r²SCAN+rVV10 predicts that the reaction O-H* + SnMe(NMe2)3 → O-SnMe(NMe2)2* + HNMe2 (first ligand exchange) on hydroxylated (0001) surface of wurtzite-type ZnO, bearing 5.6 bridging OH groups per square nanometre (1.08 nm² surface cell) (remark: not checked against measurements; the polar slab has an unscreened field) has a ΔE_ads before reaction (negative if bound) of -2.08 eV, an overall reaction energy, from separated reactants to separated products of -1.78 eV, a reaction energy ΔE, separated reactants → adsorbed products (before desorption) of -2.31 eV and a desorption energy of the volatile product of 0.53 eV.